Simulation summary

- tetragonal PbRhIrSc3 (P4mm): PET-OMat-S (machine-learned potential) energy relative to the I4/mmm order with 100% unlike pairs 10.99 meV/atom